compound; case; method; remark; Gibbs free energy barrier at 25 °C (largest rise from the reactants or any preceding minimum) [kJ mol⁻¹]; log10 of the reaction rate per bond in 1/s from the Eyring equation at 25 °C with 1 M etchant
the aqueous cleavage of the Si-N bond of Si(CH3)2(NH2)-NHSiH3 (a cluster model of SiCN) by water (helped by H3PO4); 3 further explicit waters, etchant at 1 mol/L, associative path; r²SCAN-D4/SMD//B3LYP-D4; "this method missed its lab check; ωB97M-V's Si-N barriers are far below those from measured etch rates"; 40.6; 5.7
Si–O bond cleavage by H3PO4 in the low-k organosilicate cluster model Si(CH3)(OH)2-OSi(OH)3 in aqueous solution; 3 further explicit waters, etchant at 1 mol/L, associative path; r²SCAN-D4/SMD//B3LYP-D4; this method missed its lab check; 75.1; -0.4